When the 119Sn nuclear gamma resonance (NGR) spectrum of YMg2Au4Sn (space group R-3m) is calculated with r2SCAN, the Sn isomer shift relative to CaSnO3 or SnO2 is 2.22 mm/s, the quadrupole splitting (QS) at the Sn site is -0.53 mm/s, the EFG tensor eigenvalue Vzz for Sn is 6.40 ×10²¹ V/m² and the EFG asymmetry parameter η at the Sn site is 0.00.
When Na2NpVO6 (space group C2/m) is calculated with r2SCAN+U, the energy above the convex hull is 123 meV atom⁻¹ and the ρ_calc is 5.93 g/cm³.
We ran r2SCAN on Cs2PdCdH6 (space group Fm-3m) and found that its volume is 18.3 Å^3/atom.
We ran r2SCAN on ZrTi5C6 (space group C2/m) (remark: metallic, and in good metals electrons carry most of the heat) and found that its K/G is 1.39, its P-wave velocity VP is 9.74 km s⁻¹, its speed of sound (transverse waves) is 5.90 km s⁻¹, its average acoustic velocity is 6.53 km s⁻¹, its T_Debye is 883 K and its κph,min is 2.5 W/m-K.
When KCdZnCl5 (space group C2/c) is calculated with r2SCAN+rVV10 shifted to the HSE06 gap, the refractive index in the long-wavelength limit is 1.73, the electronic contribution to the dielectric constant is 2.98, the 589 nm refractive index is 1.75, the birefringence Δn at long wavelengths is 0.026, the birefringence at 589 nm is 0.029 and the Abbe number is 38.
We ran r2SCAN+rVV10 on Sr4SbAsN (space group Cmcm) and found that its As 4p orbital occupancy per atom is 4.8, its occupied As 4p band center relative to the Fermi level is -0.72 eV, its N 2p orbital occupancy per atom is 4.6 and its occupied N 2p band center relative to the Fermi level is -1.22 eV.
When BaYAuSe3 (space group Cmcm) is calculated with r2SCAN+rVV10, the me* is 0.87 m_0.
When CsDySnBr6 (space group P312) is calculated with r2SCAN+rVV10, the in-plane (ab) hole effective mass is 4.3 m_0 and the c-axis hole mass mh,c is 12 m_0.